Calculated properties

Q: What does CCSD(T)//ωB97X-D3(BJ) give for the reaction of IrCl(CO)3 with H2O2 to form Ir(OOH)(CO)3 and HCl in the gas phase (remark: the same calculation in ωB97M-V missed its lab check on activation energies; the saddle lies below the separated products; its basis overbinds saddles with such heavy atoms, so the barrier is probably too low)?
A: The enthalpy barrier at 298 K with respect to the free reactants on the singlet potential energy surface is 54.9 kJ mol⁻¹.